Computed values

A Rh-for-Zr substitution in AlB2-type ZrB2 (No. 191) (site fraction 1/8) was studied in HSE06, where its density of states within about 0.4 eV of the Fermi energy equals 0.183 states/eV per atom. Within r²SCAN, a neutral Nb interstitial in Nb10Si7 (No. 162) (cell size N_atoms = 34) (remark: doubtful: the average over energy may be far from the value at the Fermi level itself, and can even change the other way) is found to have a density of states within about 0.4 eV of the Fermi energy of 0.478 states/eV per atom. A Br-for-O substitution (next to 1 Cu) in CuSr2O3 (No. 71) (site fraction 1/15) was studied in r²SCAN, where its density of states within about 0.4 eV of the Fermi energy equals 0.173 states/eV per atom. Within r²SCAN, a neutral Fe-on-Sn antisite in FeRh2Sn (I4/mmm) (32-atom cell) is found to have a density of states within about 0.4 eV of the Fermi energy of 0.461 states/eV per atom, an electron spin polarization in an energy window around E_F of -40.47 %, a net spin magnetic moment per cell of 37.35 Bohr magnetons and a largest single-site spin moment (m_max) of 3.516 Bohr magnetons.